Simulation summary

At the r²SCAN level, a (101) slab of Tl$_2$SeI$_4$ (I4/mmm, #139) (5.9 Å thick layer) shows a surface energy of 0.1 J/m2.

At the GGA-PBEsol level, a (110) slab of InZnY$_2$ (Fm-3m, #225) (5.1 Å thick layer) shows a surface energy of 1.1 J/m2.

At the HSE level, the (110) surface of Hf3Fe2Cu (P4/mmm) (4.4 Å film) (remark: doubtful: it includes the strain energy of another functional's geometry) shows a surface energy of 2.2 J/m2.

According to SevenNet-l3i5 (machine-learned potential), the (010) surface of Sc6SeS5 (C2/m) (5.5 Å film) has a surface energy of 1.0 J/m2.

According to GGA-PBEsol, a (101) slab of Hf$_3$Si$_2$ (P4/mbm, #127) (6.4 Å thick layer) has a surface energy of 2.6 J/m2.

At the r²SCAN level, the (11-20) surface of ZrTiAs2 (R3m) (3.7 Å film) shows a surface energy of 1.2 J/m2.

According to GGA-PBEsol, the (100) surface of Ca6Zn5Sn (Immm) (7.7 Å film) has a surface energy of 0.8 J/m2.

According to SevenNet-l3i5 (machine-learned potential), a (001) slab of VTi$_4$N$_4$ (I4/m, #87) (6.3 Å thick layer) has a surface energy of 1.8 J/m2.

At the GGA-PBEsol level, a (010) slab of ULi$_2$Te$_3$ (C2/m, #12) (19.1 Å thick layer) shows a surface energy of 0.9 J/m2.

According to HSE, the (100) surface of AlTiTaO6 (P42nm) (9.2 Å film) has a surface energy of 1.1 J/m2.

At the r²SCAN level, a (110) slab of InPdPtSc (F-43m, #216) (6.9 Å thick layer) shows a surface energy of 1.2 J/m2.

According to r²SCAN, the (10-10) surface of BaV2CoO8 (P-3) (4.5 Å film) (remark: doubtful: the reference from which the result counts may be unsound) has a surface energy of 0.4 J/m2.

According to EAM (force field), a (11-20) slab of NiCoFe$_3$ (R3m, #160) (3.7 Å thick layer) (remark: not the ground state) has a surface energy of 1.9 J/m2.

At the BLYP level, a (001) slab of RuY$_3$Ba (Pmma, #51) (6.6 Å thick layer) (remark: doubtful: it includes the strain energy of another functional's geometry) shows a surface energy of 0.5 J/m2.

At the r²SCAN level, the (110) surface of VAgAl2 (P4/mmm) (9.7 Å film) shows a surface energy of 1.6 J/m2.

According to PET-MAD-S 1.6 (machine-learned potential), a (100) slab of Sn$_2$AuPdLa (P4/nmm, #129) (9.2 Å thick layer) has a surface energy of 0.9 J/m2.

According to TM, a (010) slab of ZnCsAs (C2/m, #12) (8.3 Å thick layer) (remark: doubtful: it includes the strain energy of another functional's geometry) has a surface energy of 0.5 J/m2.

According to EAM (force field), a (110) slab of NiMoTi$_4$ (P4/mmm, #123) (4.4 Å thick layer) has a surface energy of 1.6 J/m2.

At the WC level, a (10-11) slab of Ag$_2$CaS$_2$ (P-3m1, #164) (9.5 Å thick layer) (remark: doubtful: it includes the strain energy of another functional's geometry) shows a surface energy of 0.4 J/m2.

At the r²SCAN level, a (100) slab of Zr$_2$Sc$_6$O (C2/m, #12) (5.8 Å thick layer) shows a surface energy of 1.4 J/m2.

At the GGA-PBEsol level, a (001) slab of CdLiBO$_3$ (P-1, #2) (5.5 Å thick layer) shows a surface energy of 0.3 J/m2.

According to GGA-PBEsol, a (110) slab of Au$_2$ScMg (Fm-3m, #225) (14.0 Å thick layer) has a surface energy of 1.2 J/m2.

According to r²SCAN, a (11-20) slab of NiMnF$_6$ (R-3, #148) (4.9 Å thick layer) has a surface energy of 1.1 J/m2.

According to r²SCAN, a (11-20) slab of NiPdFeMn (P3m1, #156) (6.4 Å thick layer) (remark: doubtful) has a surface energy of 1.8 J/m2.

According to GAM, a (11-20) slab of CaSb (P6$_3$/mmc, #194) (14.2 Å thick layer) (remark: doubtful: the k-mesh, or the interpolation on it, may be too coarse) has a surface energy of 0.5 J/m2.

At the HSEsol level, a (100) slab of NiFe$_2$W (I-4m2, #119) (3.6 Å thick layer) (remark: doubtful: it includes the strain energy of another functional's geometry) shows a surface energy of 2.5 J/m2.

According to SevenNet-l3i5 (machine-learned potential), a (110) slab of In$_4$ZrSc$_5$ (P4/mmm, #123) (7.0 Å thick layer) has a surface energy of 0.8 J/m2.

According to PET-OMat-S (machine-learned potential), a (10-10) slab of AlAg$_5$ (P-62m, #189) (17.1 Å thick layer) has a surface energy of 0.9 J/m2.

According to HSE, the (110) surface of AuZnGe (F-43m) (4.3 Å film) (remark: doubtful: it includes the strain energy of another functional's geometry) has a surface energy of 0.8 J/m2.

According to HSE, a (10-11) slab of Sb$_3$Te$_2$ (R-3m, #166) (10.9 Å thick layer) (remark: doubtful: it includes the strain energy of another functional's geometry) has a surface energy of 0.2 J/m2.

According to r²SCAN, a (110) slab of chalcopyrite ZnGeN$_2$ (4.8 Å thick layer) has a surface energy of 2.0 J/m2.

According to GGA-PBEsol, the (10-10) surface of ZrRh3Zn2 (P-3m1) (7.5 Å film) has a surface energy of 2.2 J/m2.